When the As_N-Ca_Ga associate in hexagonal gallium(III) nitride (charge 0, spin 1/2, about C3v symmetry, nucleus: Ga with 4 N at 1.92 to 2.02 Å, 5.06 Å from the atom with the most spin, mean of 3 alike) is calculated with HSE06 hybrid DFT (remark: the isotropic part lacks core polarization), the A_iso(⁶⁹Ga) is -4.57 MHz and the ⁶⁹Ga anisotropic hyperfine parameter b (A∥ = a + 2b) is 0.97 MHz.